Computed values

| formula | system | method | remark | result |
|---|---|---|---|---|
| h-BN | Si–B defect pair (Si_B–B_N), at the measured lattice, charge 0, spin 1/2, about Cs symmetry, nucleus: Si with 2 N at 1.66 Å and 1 B at 1.76 Å, part of the defect, 1.76 Å from the atom with the most spin | r2SCAN on HSE06 geometries | - | net spin on the atom (in its Voronoi cell) 0.113 electrons |
| sapphire (Al2O3) | Ni interstitial defect (Ni_i), charge -1, spin 1/2, about C1 symmetry, nucleus: Al with 5 O at 1.79 to 2.15 Å and 1 Ni at 2.18 Å, 2.18 Å from the atom with the most spin | HSE06 | this charge is never the stable one | quadrupole coupling eQVzz/h of ²⁷Al -10.2 MHz; field-gradient asymmetry η 0.39; net spin on the atom (in its Voronoi cell) 0.026 electrons; net s spin on the atom (in its PAW sphere) 0.012 electrons; net p spin on the atom (in its PAW sphere) 0.005 electrons; net d spin on the atom (in its PAW sphere) 0.001 electrons |
| gaseous CoCp(CO)(CNMe) | name: carbonyl(cyclopentadienyl)(methyl isocyanide)cobalt | ωB97M-V//ωB97X-D3(BJ) | spin-contaminated | Co 3d share of the extra electron's orbital in the relaxed anion 66 %; C 2p share of the extra electron's orbital in the relaxed anion 19 %; C 2s share of the extra electron's orbital in the relaxed anion 10 %; root-mean-square radius of the extra electron's orbital in the relaxed anion 1.5 Å |
| m-HfO2 | vacancy–Nb defect pair (V_O–Nb_Hf), charge 0, spin 1/2, on the O site with 4 Hf at a mean 2.20 Å, about C1 symmetry, nucleus: Hf with 6 O at 2.03 to 2.24 Å, 3.41 Å from the atom with the most spin | r2SCAN on HSE06 geometries | hardly checked against measurements for such a metal; the isotropic part lacks core polarization | isotropic ¹⁷⁷Hf hyperfine coupling a -9.60 MHz; axial ¹⁷⁷Hf hyperfine coupling b (A∥ = a + 2b) 0.92 MHz |
| a Si dangling bond (backed by two Si and one O) near the interface of HfO2/SiO2 on Si(001) (model 2) | 0.5 Å into the Si from interface 4, the lower (001) face of Si against SiO2, total charge 0, reaction: Si• + H2 → Si-H + H | r2SCAN | one path at one site in one model; the same calculation in HSE06 missed its lab check | reaction energy from separated reactants to separated products 1.01 eV |
| α-cristobalite SiO2(101) with 4.9 single silanols per nm² | reaction O-Ni(dmamp)* + H2O → O-Ni(OH)* + Hdmamp (co-reactant's ligand exchange; following O-H* + Ni(dmamp)2 → O-Ni(dmamp)* + Hdmamp; the grafted Ni is bonded to one O and one OH of the surface; dmamp = 1-dimethylamino-2-methyl-2-propoxo), 1.63 nm² cell | transition-state theory on r2SCAN+rVV10 | this method missed its lab check on barriers; a lower path may exist; a spin crossing wasn't calculated; its electronic state is in doubt; the products lie above the transition state; the reference surface isn't in its lowest form; the reference surface relaxed to a lower form | log10 of the rate of crossing the barrier in s⁻¹ (from the gas at 1 Torr, per free site, 100 °C) 2.4; log10 of the rate of crossing the barrier in s⁻¹ (from the gas at 1 Torr, per free site, 200 °C) 2.2; log10 of the rate of crossing the barrier in s⁻¹ (from the gas at 1 Torr, per free site, 300 °C) 2.1; log10 of the rate of crossing the barrier in s⁻¹ (from the gas at 1 Torr, per free site, 400 °C) 2.0 |
| gaseous Bi(OH)3 | name: trihydroxobismuth | binary-encounter-Bethe (BEB) theory on Hartree-Fock orbitals with an ωB97M-V threshold | this method missed its lab check | peak total electron-impact ionization cross section 8.99 Å² |
| one additional Br atom incorporated in an amorphous TaN matrix | in one cell, at the highest saddle of the easiest endless path, with nearby atoms N 2.36, Ta 2.36, Ta 2.50, Ta 2.83, Ta 2.87 Å away, without zero-point energy | r2SCAN | not checked against measurements; a saddle's energy may be too low, if the glass itself settled; for H in metallic glasses such barriers are mostly above the measured ones; a learned potential made the glass | activation energy of permeation (per atom, from Br2 gas) 6.10 eV; activation energy of diffusion 6.04 eV |
| indium gallium oxide (amorphous, 2 In per 1 Ga) | Ga atom (bonded to 5 O; 3.87 Å from the defect) at two interstitial H from a split H2 (charge 0; as one H on metal and a hydroxyl; the metals nearest to either H are In at 1.7 Å, Ga at 2.5 Å, In at 2.7 Å, In at 2.8 Å and In at 3.0 Å) | r2SCAN | such values missed their lab check; a learned potential made the glass | quadrupole coupling C_Q of ⁷¹Ga 7.8 MHz; field-gradient asymmetry η 0.39 |
| amorphous In-Ga-Zn oxide (In:Ga:Zn = 2:1:1) | In atom (neighbours O at 2.17, 2.19, 2.20, 2.24 and 2.26 Å; H at 1.87 Å; nearest metal Ga at 3.15 Å; 1.87 Å from the defect) at an O vacancy with one H 2.2 Å away (charge -1; as H on metal; the missing O was bonded to 1 In and 2 Ga; the metals nearest to the vacant site are Ga at 1.0 Å, Ga at 1.8 Å, In at 2.7 Å, In at 3.0 Å and Zn at 3.4 Å) | r2SCAN ΔSCF | not checked against measurements; a learned potential made the glass; metals trap two of the electrons, and in HSE06 such forms are almost never as stable as charge +1; without the cell's charged background, about 0.2 eV higher per unit of positive charge | core-level In 3d binding-energy shift (relative to its element's mean in the defect-free film) -0.11 eV |
| an adlayer of MeCp on Ir(100) | 1.19 nm² cell | rev-vdW-DF2 | not checked against measurements; a forced packing, past saturation | mean formation energy per adsorbate (4.2 per nm², against CH4(g) and H2(g)) 4.92 eV |
| bare (0001) surface of θ-TaN ending in an Ta layer | ordered monolayer of the carboxylic acid C11H5F17O2 (R-COOH → RCOO* + ½ H2, R = 1H,1H,2H,2H-perfluorodecyl), 2.69 × 10¹⁴ molecules/cm², 1 per cell | rev-vdW-DF2 | this kind of calculation missed its lab check; such tilts were far too large; a carboxylate has bent over, and binds through its carbon too | tilt of the tails from the surface normal 50 degrees |